Simulation summary

first intermediate in the aqueous cleavage of the Si-N bond of Si(OH)3-NHSiH3 (a cluster model of silicon nitride) by F⁻, 3 further explicit waters, etchant at 1 mol/L, associative path; at this point: adduct / ωB97M-V/SMD//B3LYP-D4 / Si-N WBO (bond to leaving group): 0.74 / charge of the central Si in Knizia's intrinsic atomic orbital scheme: 1.86 e / partial charge on the leaving nitrogen from intrinsic atomic orbital analysis: -1.19 e / WBI of the newly formed Si–F bond: 0.46
second reaction intermediate for Si–N bond cleavage by H3PO4 in the silicon nitride cluster model Si(NH2)2F-NHSiH3 in aqueous solution, 4 further explicit waters, etchant at 1 mol/L, associative path; at this point: adduct / ωB97M-V/SMD//B3LYP-D4 / Si-N WBO (bond to leaving group): 0.81 / charge of the central Si in Knizia's intrinsic atomic orbital scheme: 1.85 e / partial charge on the leaving nitrogen from intrinsic atomic orbital analysis: -1.19 e / WBI of the newly formed Si–O bond: 0.66
intermediate in the aqueous cleavage of the Si-N bond of SiF-NH at a corner of the cage Si4(NH)6, whose other corners bear H (a cluster model of silicon nitride) by HF with H3O⁺, 3 further explicit waters, etchant at 1 mol/L, its parts already together, associative path; at this point: adduct / ωB97M-V/SMD//B3LYP-D4 / Si-N WBO (bond to leaving group): 0.32 / charge of the central Si in Knizia's intrinsic atomic orbital scheme: 1.89 e / partial charge on the leaving nitrogen from intrinsic atomic orbital analysis: -0.96 e
first intermediate in the aqueous cleavage of the Si-N bond of Si(NHSiH3)(NH2)2-NH2 (a cluster model of silicon nitride) by acid hydrolysis with H3O⁺, 3 further explicit waters, etchant at 1 mol/L, associative path; at this point: adduct / ωB97M-V/SMD//B3LYP-D4 / Si-N WBO (bond to leaving group): 0.46 / charge of the central Si in Knizia's intrinsic atomic orbital scheme: 1.73 e / partial charge on the leaving nitrogen from intrinsic atomic orbital analysis: -0.76 e / WBI of the newly formed Si–O bond: 0.37
the first transition state in the aqueous cleavage of the Si-N bond of Si(NH2)(OH)2-N(SiH3)2 (a cluster model of silicon nitride) by HF with H3O⁺, 3 further explicit waters, etchant at 1 mol/L, its parts already together, associative path; at this point: Si-F forms and H transfer / ωB97M-V/SMD//B3LYP-D4 / Si-N WBO (bond to leaving group): 0.76 / charge of the central Si in Knizia's intrinsic atomic orbital scheme: 1.85 e / partial charge on the leaving nitrogen from intrinsic atomic orbital analysis: -1.34 e / WBI(Si–F, forming): 0.15
the first transition state in the aqueous cleavage of the Si-N bond of Si(OH)2-NH in the ring Si(OH)2NH(SiH2NH)2 (a cluster model of silicon nitride) by water (helped by H3PO4), 3 further explicit waters, etchant at 1 mol/L, associative path; at this point: Si-O forms / ωB97M-V/SMD//B3LYP-D4 / Si-N WBO (bond to leaving group): 0.78 / charge of the central Si in Knizia's intrinsic atomic orbital scheme: 1.85 e / partial charge on the leaving nitrogen from intrinsic atomic orbital analysis: -1.21 e / WBI(Si–O, forming): 0.10
first transition state in the aqueous cleavage of the Si-N bond of Si(NH2)(OH)2-NHSiH3 (a cluster model of silicon nitride) by F⁻, 3 further explicit waters, etchant at 1 mol/L, associative path; at this point: Si-F forms / ωB97M-V/SMD//B3LYP-D4 / Si-N WBO (bond to leaving group): 0.76 / charge of the central Si in Knizia's intrinsic atomic orbital scheme: 1.83 e / partial charge on the leaving nitrogen from intrinsic atomic orbital analysis: -1.19 e / WBI(Si–F, forming): 0.14
first transition state in the aqueous cleavage of the Si-N bond of SiF-NH at a corner of the cage Si4(NH)6, whose other corners bear H (a cluster model of silicon nitride) by water (helped by H3PO4), 3 further explicit waters, etchant at 1 mol/L, associative path; at this point: Si-O forms / ωB97M-V/SMD//B3LYP-D4 / Si-N WBO (bond to leaving group): 0.76 / charge of the central Si in Knizia's intrinsic atomic orbital scheme: 1.84 e / partial charge on the leaving nitrogen from intrinsic atomic orbital analysis: -1.17 e / WBI(Si–O, forming): 0.09
third transition state in the aqueous cleavage of the Si-N bond of Si(NH2)(OH)2-NHSiH3 (a cluster model of silicon nitride) by F⁻, 3 further explicit waters, etchant at 1 mol/L, associative path; at this point: H transfer / ωB97M-V/SMD//B3LYP-D4 / Si-N WBO (bond to leaving group): 0.33 / charge of the central Si in Knizia's intrinsic atomic orbital scheme: 1.83 e / partial charge on the leaving nitrogen from intrinsic atomic orbital analysis: -0.96 e
fifth transition state in the aqueous cleavage of the Si-N bond of Si(NH2)2F-NHSiH3 (a cluster model of silicon nitride) by HF with H3PO4, 3 further explicit waters, etchant at 1 mol/L, its parts already together, associative path; at this point: Si-N breaks / ωB97M-V/SMD//B3LYP-D4 / Si-N WBO (bond to leaving group): 0.07 / charge of the central Si in Knizia's intrinsic atomic orbital scheme: 1.94 e / partial charge on the leaving nitrogen from intrinsic atomic orbital analysis: -1.02 e
the fourth intermediate in the aqueous cleavage of the Si-N bond of Si(NH2)2F-NHSiH3 (a cluster model of silicon nitride) by H2SO4, 3 further explicit waters, etchant at 1 mol/L, its parts already together, associative path; at this point: adduct / ωB97M-V/SMD//B3LYP-D4 / Si-N WBO (bond to leaving group): 0.68 / charge of the central Si in Knizia's intrinsic atomic orbital scheme: 1.79 e / partial charge on the leaving nitrogen from intrinsic atomic orbital analysis: -1.19 e
second transition state in the aqueous cleavage of the Si-N bond of Si(OH)3-NHSiH3 (a cluster model of silicon nitride) by water (helped by NH4⁺), 3 further explicit waters, etchant at 1 mol/L, associative path; at this point: 2 H transfers / ωB97M-V/SMD//B3LYP-D4 / Si-N WBO (bond to leaving group): 0.43 / charge of the central Si in Knizia's intrinsic atomic orbital scheme: 1.86 e / partial charge on the leaving nitrogen from intrinsic atomic orbital analysis: -0.93 e
second intermediate in the aqueous cleavage of the Si-N bond of Si(OSiH3)3-NHSiH3 (a cluster model of silicon oxynitride) by water (helped by H3PO4), 3 further explicit waters, etchant at 1 mol/L, associative path; at this point: adduct / ωB97M-V/SMD//B3LYP-D4 / Si-N WBO (bond to leaving group): 0.39 / charge of the central Si in Knizia's intrinsic atomic orbital scheme: 1.85 e / partial charge on the leaving nitrogen from intrinsic atomic orbital analysis: -0.93 e
second transition state for Si-N bond cleavage in the silicon nitride cluster model Si(NH2)3-NH2 by HF in water, 3 further explicit waters, etchant at 1 mol/L, associative path; at this point: Si-N breaks / ωB97M-V/SMD//B3LYP-D4 / Si-N WBO (bond to leaving group): 0.09 / charge of the central Si in Knizia's intrinsic atomic orbital scheme: 1.85 e / partial charge on the leaving nitrogen from intrinsic atomic orbital analysis: -0.86 e
the first intermediate in the aqueous cleavage of the Si-N bond of Si(NH2)3-N(SiH3)2 (a cluster model of silicon nitride) by water (helped by NH4⁺), 3 further explicit waters, etchant at 1 mol/L, associative path; at this point: adduct / ωB97M-V/SMD//B3LYP-D4 / Si-N WBO (bond to leaving group): 0.65 / charge of the central Si in Knizia's intrinsic atomic orbital scheme: 1.70 e / partial charge on the leaving nitrogen from intrinsic atomic orbital analysis: -1.33 e / WBI of the newly formed Si–O bond: 0.55
second transition state in the aqueous cleavage of the Si-N bond of Si(OH)3-NH2 (a cluster model of silicon nitride) by acid hydrolysis with H3O⁺, 1 further explicit water, etchant at 1 mol/L, associative path; at this point: Si-N breaks and H transfer / ωB97M-V/SMD//B3LYP-D4 / Si-N WBO (bond to leaving group): 0.06 / charge of the central Si in Knizia's intrinsic atomic orbital scheme: 1.96 e / partial charge on the leaving nitrogen from intrinsic atomic orbital analysis: -0.87 e
sixth intermediate in the aqueous cleavage of the Si-N bond of Si(NH2)2(OH)-NHSiH3 (a cluster model of silicon nitride) by water (helped by H2PO4⁻), 3 further explicit waters, etchant at 1 mol/L, associative path; at this point: adduct / ωB97M-V/SMD//B3LYP-D4 / Si-N WBO (bond to leaving group): 0.74 / charge of the central Si in Knizia's intrinsic atomic orbital scheme: 1.75 e / partial charge on the leaving nitrogen from intrinsic atomic orbital analysis: -1.18 e
intermediate in the aqueous cleavage of the Si-N bond of Si(NH2)3-N(SiH3)2 (a cluster model of silicon nitride) by NH2O⁻, 3 further explicit waters, etchant at 1 mol/L, associative path; at this point: adduct / ωB97M-V/SMD//B3LYP-D4 / Si-N WBO (bond to leaving group): 0.64 / charge of the central Si in Knizia's intrinsic atomic orbital scheme: 1.69 e / partial charge on the leaving nitrogen from intrinsic atomic orbital analysis: -1.32 e / WBI of the newly formed Si–O bond: 0.42
second intermediate in the aqueous cleavage of the Si-N bond of Si(NH2)-NH at a corner of the cage Si4(NH)6, whose other corners bear H (a cluster model of silicon nitride) by HF2⁻, 3 further explicit waters, etchant at 1 mol/L, associative path; at this point: adduct / ωB97M-V/SMD//B3LYP-D4 / Si-N WBO (bond to leaving group): 0.35 / charge of the central Si in Knizia's intrinsic atomic orbital scheme: 1.76 e / partial charge on the leaving nitrogen from intrinsic atomic orbital analysis: -0.96 e / WBI of the newly formed Si–F bond: 0.49
sixth intermediate in the aqueous cleavage of the Si-N bond of Si(NH2)F2-NHSiH3 (a cluster model of silicon nitride) by F⁻, 3 further explicit waters, etchant at 1 mol/L, associative path; at this point: adduct / ωB97M-V/SMD//B3LYP-D4 / Si-N WBO (bond to leaving group): 0.36 / charge of the central Si in Knizia's intrinsic atomic orbital scheme: 1.89 e / partial charge on the leaving nitrogen from intrinsic atomic orbital analysis: -0.93 e / WBI of the newly formed Si–O bond: 0.57
second transition state for cleavage of the Si-N bond in the silicon nitride cluster model Si(NH2)2(OH)-NHSiH3 by aqueous OH⁻, 3 further explicit waters, etchant at 1 mol/L, associative path; at this point: H transfer / ωB97M-V/SMD//B3LYP-D4 / Si-N WBO (bond to leaving group): 0.45 / charge of the central Si in Knizia's intrinsic atomic orbital scheme: 1.74 e / partial charge on the leaving nitrogen from intrinsic atomic orbital analysis: -1.04 e
first transition state (TS1) in the aqueous reaction of F⁻ with Si(OH)3-NHCH3 (SiCN model cluster, Si-N scission), 3 further explicit waters, etchant at 1 mol/L, associative path; at this point: Si-F forms / ωB97M-V/SMD//B3LYP-D4 / Si-N WBO (bond to leaving group): 0.72 / charge of the central Si in Knizia's intrinsic atomic orbital scheme: 1.86 e / partial charge on the leaving nitrogen from intrinsic atomic orbital analysis: -0.85 e / WBI(Si–F, forming): 0.21
third transition state for H3PO4-assisted hydrolysis of the Si–N bond in the silicon nitride cluster model SiH(OH)2-NHSiH3 in aqueous solution, 3 further explicit waters, etchant at 1 mol/L, associative path; at this point: Si-N breaks / ωB97M-V/SMD//B3LYP-D4 / Si-N WBO (bond to leaving group): 0.18 / charge of the central Si in Knizia's intrinsic atomic orbital scheme: 1.64 e / partial charge on the leaving nitrogen from intrinsic atomic orbital analysis: -0.98 e
the first intermediate in the aqueous cleavage of the Si-N bond of Si(NH2)F2-NH2 (a cluster model of silicon nitride) by F⁻, 3 further explicit waters, etchant at 1 mol/L, associative path; at this point: adduct / ωB97M-V/SMD//B3LYP-D4 / Si-N WBO (bond to leaving group): 0.75 / charge of the central Si in Knizia's intrinsic atomic orbital scheme: 1.88 e / partial charge on the leaving nitrogen from intrinsic atomic orbital analysis: -1.03 e / WBI of the newly formed Si–O bond: 0.40